First-principles data

Q: What does DD-RSH-CAM give for Se on N's site in ScAl7N8 (space group Cm) (an ordered alloy, on the 2a site with 4 Al neighbours at a mean 1.94 Å)?
A: The shortest Se–Al separation, defect charge +1 is 2.33 Å and the Se displacement from the ideal lattice site, charge state +1 is 0.11 Å.